Compound & Space group & System & Functional & Remark & Result \\
\hline
(100)-oriented Ag2GeS2Se surface & Cmc21, #36 & 5.9 Å thick film & DFT-PBEsol & - & calculated direct gap Eg,dir 1.490 eV \\
HgRbCsF6 & P3m1, #156 & - & rMS-RPBEl & - & density of electronic states g(E) within roughly 0.4 eV on either side of the Fermi level 0.603 states/eV per atom \\
In2Fe6B & P-62m, #189 & - & DFT-PBEsol & - & net magnetic moment μ 1.53 μB/atom \\
GaZr4Si & I422, #97 & Ga-site Al (AlGa), substitution level 1/4 & DFT-PBEsol & - & substitutional energy 0.55 eV \\
Zr2WMoC4 & P2/m & neutral Zr vacancy (site 1 of 2), 32-atom cell & r2SCAN+SOC & - & density of electronic states g(E) within roughly 0.4 eV on either side of the Fermi level 0.303 states/eV per atom \\
BeZnTe2 & P3m1 & - & r2SCAN+rVV10 & - & hole effective mass (harmonic mean over directions) 0.330 mₑ \\
Hf2MgC & R3m, #160 & - & PET-MAD-S 1.6 (machine-learned potential) & - & cell volume per atom 18.0 Å3/atom \\
SrMg2AuGa & I4mm & (100) surface, 8.9 Å film & HSEsol & - & work function 3.40 eV \\
B2 RuTi & - & Ru-site Mo (MoRu), substitution level 1/16 & DFT-PBEsol & - & density of electronic states g(E) within roughly 0.4 eV on either side of the Fermi level 0.329 states/eV per atom \\
Sn2AuSb & R3m, #160 & neutral Sn self-interstitial (Sn_i), 28 atoms per supercell, pure elements as reference & hybrid DFT (HSE06) & doubtful: it includes the strain energy of another functional's geometry & energy of formation 0.71 eV \\
Cu3Ni4Co & P3m1, #156 & - & hybrid DFT (HSE06) & - & density of electronic states g(E) within roughly 0.2 eV on either side of the Fermi level 0.316 states/eV per atom; spin polarization ratio near the Fermi energy -26.13 %; largest local magnetic moment (spin contribution) 2.157 μB \\
(100)-oriented RhIrBaP2 surface & I-4m2, #119 & 5.9 Å thick film & DFT (r2SCAN) & - & mean nearest-neighbor separation 2.476 Å; vertical distance between the film's topmost and bottommost nuclei 4.710 Å; closest atom–atom distance 2.211 Å \\
Ag2SiS3 & P21/c, #14 & Ag-site Pt (PtAg) (4-fold site), substitution level 1/8 & DFT-PBEsol & doubtful & total spin moment ms of the cell 0.499 μB; largest local magnetic moment (spin contribution) 0.146 μB \\
Ru2ScKO6 & Imm2, #44 & - & SevenNet-l3i5 (machine-learned potential) & without LO-TO splitting & highest phonon wavenumber at q = 0 (without LO–TO splitting) 657 cm-1 \\
Bi4SeS2Te3 & Pm, #6 & - & r2SCAN+D3(BJ) & - & effective mass of electrons 0.19 mₑ \\
(110)-oriented GaNi8Pt2 surface & C2/m, #12 & 3.5 Å thick film & DFT-PBEsol & - & work function 5.01 eV \\
(010)-oriented Zn4MgSe4Te surface & Imm2, #44 & 6.1 Å thick film & hybrid DFT (HSE06) & - & γ_surf 0.39 J m⁻² \\
AuAsO3 & C2/m & neutral O vacancy (2-fold site), 30-atom cell, from the pure elements & DFT (r2SCAN) & - & energy of formation 3.22 eV \\
FeCo7Pd4 & P3m1 & - & OFR2 & doubtful: it includes the strain energy of another functional's geometry & E_f 0.08 eV atom⁻¹ \\
Sn2Sc8Se3S3 & C2/m, #12 & - & DFT-PBEsol & - & E_f -1.50 eV atom⁻¹ \\
Ni9Ti2Sb & P4/mmm, #123 & - & hybrid DFT (HSE06) & - & density of electronic states g(E) within roughly 0.4 eV on either side of the Fermi level 0.288 states/eV per atom \\
(001)-oriented In2PtSc surface & Cmcm, #63 & 11.4 Å thick film & DFT (r2SCAN) & - & mean nearest-neighbor separation 2.778 Å; vertical distance between the film's topmost and bottommost nuclei 10.55 Å; closest atom–atom distance 2.715 Å \\
WSeTe & Pmmn, #59 & neutral Se antisite on the Te site (SeTe), 24 atoms per supercell, pure elements as reference & rVV10 & - & energy of formation -0.69 eV \\
WIr2Rh & Amm2 & - & DFT (r2SCAN) & - & length of lattice vector a 4.380 Å; b-axis lattice constant 5.489 Å; c-axis lattice parameter 9.522 Å \\